[scalar-relativistic r2SCAN] neutral F atom interacting with a second neutral F atom in vacuum, spin-polarized (unrestricted), lowest state found: total spin squared ⟨S²⟩ at an interatomic distance of 0.07 Å = 0.00, total spin squared ⟨S²⟩ at an interatomic distance of 0.1 Å = 0.00, total spin squared ⟨S²⟩ at an interatomic distance of 0.125 Å = 0.00, total spin squared ⟨S²⟩ at an interatomic distance of 0.15 Å = 0.00, total spin squared ⟨S²⟩ at an interatomic distance of 0.2 Å = 2.02, total spin squared ⟨S²⟩ at an interatomic distance of 0.25 Å = 2.02